At the MACE-MPA-0 (machine-learned potential) level, B3AlNAs2P in Amm2, No. 38 shows a ΔHf of -0.2 eV atom⁻¹.
According to rSCAN, the (110) facet of RbClF in I4/mmm, No. 139 (8.4 Å film) (remark: doubtful: it includes the strain energy of another functional's geometry) has a specific surface energy of 0.1 J m⁻².